Crystal; Case; Method; Remark; Δ_rH(298 K) [kJ mol⁻¹]
gas-phase ligand exchange Ti(N(CH3)2)2Cl2 + AlH3 → TiH(N(CH3)2)2Cl + AlH2Cl; -; r²SCAN-D4//ωB97X-D3(BJ); not checked against measurements; 34.7
protolysis reaction InCl3(g) + CH3C(O)OH(g) → In(CH3C(O)O)Cl2(g) + HCl(g); -; PBE0-D3(BJ)//ωB97X-D3(BJ); -; -2.6
gas-phase protolysis ScCp2Cl + HCOOH → Sc(HCOO)CpCl + CpH; -; PW6B95-D3(BJ)//ωB97X-D3(BJ); the same calculation in ωB97M-V missed its lab check on transition metals' reaction enthalpies; -30.8
gas-phase oxidative addition Ir(hfac)(CO)2 + SiH4 → IrH(SiH3)(hfac)(CO)2; hfac: hexafluoroacetylacetonate; PBE0-D3(BJ)//ωB97X-D3(BJ); the same calculation in ωB97M-V missed its lab check on transition metals' reaction enthalpies; -37.1